First-principles data

## manganese at a Σ5 (001) twist grain boundary in face-centered cubic copper, on Cu sites, solute coverage 3.13 atoms/nm²
r²SCAN results
shortest Mn-Cu distance: 2.65 Å
Bader charge of the Mn solute: 0.76 e
expansion normal to the boundary, relative to the clean one: 0.08 Å
magnetic moment of the Mn solute: 4.09 μB